First-principles data

compound, space group, system, method, result
CsTlBaPt₂Ir₄B₇N₇Te₁₂, No. 143, -, HSE, calculated band gap 0.41 eV
AlIr₂O₆, No. 65, -, r²SCAN, mean surface energy of the equilibrium shape 1.45 J/m²; share of the equilibrium shape on its main form of face 43 %; flatness of the equilibrium shape 1.8; elongation of the equilibrium shape 1.01; sphericity of the equilibrium shape 0.85; formation energy of a 5 nm particle -1.404 eV per atom
(110)-oriented PdPt₂Cu surface, No. 65, -, r²SCAN, surface energy 1.64 J/m2
Ga3AlO6, R-3, (0001) surface, r²SCAN, adsorption energy of whole H2 in r2SCAN -0.12 eV
CsDySeS, No. 160, -, r2SCAN+rVV10, shear modulus 27 GPa; Young's modulus 68 GPa
Ta2WS6, P63/mcm, -, GGA-PBEsol, volume 18.5 Å³/atom
VS, P2/m, -, HSE, calculated band gap 0.00 eV
AcPd₅Si, No. 123, -, r²SCAN, magnetic moment 0.00 μB/atom